First-principles data

We ran r2SCAN+D3(BJ) on Ge3Si3P4As2 [Cm] (remark: doubtful: it includes the strain energy of another functional's geometry) and found that its formation energy is -0.07 eV per atom.

We ran DFT-PBE on Co2 Hf1 Si2 [I4/mmm, No. 139] (remark: doubtful: it includes the strain energy of another functional's geometry) and found that its formation energy is -0.73 eV per atom.